DFT results

calcium gold telluride Ca5Au2Te2 (space group R-3m) | r2SCAN+rVV10 | enthalpy of formation: -1.11 eV per atom
lanthanum iridium germanide LaIrGe (space group I41md) | r²SCAN | enthalpy of formation: -0.94 eV per atom
francium magnesium hydride Fr2MgH4 (space group C2/m) | r2SCAN+rVV10 | enthalpy of formation: -0.29 eV per atom
barium magnesium aluminum iodide BaMgAlI7 (space group P1) | r2SCAN+rVV10 | enthalpy of formation: -1.23 eV per atom
BeSrPH (space group P3m1) | r²SCAN | enthalpy of formation: -0.87 eV per atom
Ta2NSe2 (space group P-3m1) | optB86b-vdW | enthalpy of formation: -0.94 eV per atom
zinc phosphorus triselenide (space group P-31m) | vdW-DF3-opt2 | enthalpy of formation: -0.27 eV per atom
La-Pt compound LaPt5 (space group P6/mmm) | r²SCAN | enthalpy of formation: -0.83 eV per atom
Li3RaHg2 (space group P6/mmm) | r²SCAN | enthalpy of formation: -0.33 eV per atom
scandium hafnium selenide Sc2HfSe4 (space group Pm) | r2SCAN+rVV10 | enthalpy of formation: -1.77 eV per atom
radium silver oxide RaAgO2 (space group P4/mmm) | r2SCAN+rVV10 | enthalpy of formation: -1.56 eV per atom
Rb-K-Na compound RbKNa (space group P4/nmm) | vdW-DF3-opt2 | enthalpy of formation: 0.05 eV per atom
iron palladium hydride FePdH (space group R3m) | r²SCAN | enthalpy of formation: 0.03 eV per atom
Li-Hg-Ga compound Li2HgGa (space group F-43m) | r²SCAN | enthalpy of formation: -0.36 eV per atom
Ba-Hg-Pb compound BaHg2Pb2 (space group I4/mmm) | PBEsol | enthalpy of formation: -0.40 eV per atom
potassium gold cadmium antimonide KAu2Cd3Sb (space group P4/nmm) | r2SCAN+rVV10 | enthalpy of formation: -0.28 eV per atom
NiGeS (space group Pca21) | r²SCAN | enthalpy of formation: -0.41 eV per atom
AsOBr (space group P21) | r2SCAN+rVV10 | enthalpy of formation: -0.93 eV per atom
yttrium bismuth telluride YBiTe (space group P4/nmm) | PBE | enthalpy of formation: -1.01 eV per atom
Nb2Ti3Si3C (space group P63/mcm) | r²SCAN | enthalpy of formation: -0.82 eV per atom
lithium nickel cobalt oxide Li2NiCoO4 (space group P2/m) | r2SCAN+U | enthalpy of formation: -1.59 eV per atom
Na2PbSeBr2 (space group I4/mmm) | optB86b-vdW | enthalpy of formation: -1.22 eV per atom
barium zinc gallium hydride Ba2ZnGaH9 (space group R3) | PBE | enthalpy of formation: -0.26 eV per atom
lanthanum ruthenium sulfide La4RuS3 (space group Pm-3m) | r²SCAN | enthalpy of formation: -1.84 eV per atom
InYTeSe (space group R3m) | r2SCAN+rVV10 | enthalpy of formation: -1.31 eV per atom
Na-Ag compound Na7Ag (space group Fm-3m) | r²SCAN | enthalpy of formation: 0.07 eV per atom
Mo4WTe4Se6 (space group Cm) | PBEsol | enthalpy of formation: -0.49 eV per atom
palladium cadmium arsenide Pd5CdAs (space group P4/mmm) | r2SCAN+rVV10 | enthalpy of formation: -0.34 eV per atom
lutetium platinum silicide LuPtSi (space group P-6m2) | PBEsol | enthalpy of formation: -1.16 eV per atom
SrTe2Cl (space group Cmcm) | r2SCAN+rVV10 | enthalpy of formation: -1.54 eV per atom
KBa4BiP2 (space group I4/mcm) | r2SCAN+rVV10 | enthalpy of formation: -1.11 eV per atom
cesium zinc chloride CsZnCl3 (space group R3m) | r²SCAN | enthalpy of formation: -1.74 eV per atom